Calculated properties

crystal, system, method, remark, defect level above the Si₀.₅Ge₀.₅ VBM for a change of charge from 0 to -1 with atoms frozen in the initial-state geometry [eV], "E_rel (q: 0 → -1, after the vertical transition) [eV]", ΔQ (0/-1) [amu^½ Å]
"interstitial H near the SiO₂/Si₀.₅Ge₀.₅(001) interface, with the Si₀.₅Ge₀.₅ strained to Si", "site in a-SiO₂ at 1.1 Å from interface no. 2, bound to 1 O in the +1 state and to 1 Si in the -1 state", HSE06, one site in one model; its rebonding leaves an atom further out short of a bond; this method missed its lab check; includes rebonding, 0.65, 0.35, 3.9